{"compound": "Fr2AgAsCl6", "space_group": "Fm-3m", "system": "-2.4% (001) biaxial strain", "method": "DFT (PBEsol)", "strain energy [meV per atom]": 5.973, "mean in-plane stress σ∥ (positive = tensile) [GPa]": -1.567}
{"compound": "BeCd3S2Se2", "space_group": "R3m", "system": "+1% biaxial strain parallel to (10-10), zero out-of-plane strain", "method": "r2SCAN+rVV10", "strain energy [meV per atom]": 2.158, "mean in-plane stress σ∥ (positive = tensile) [GPa]": 1.422}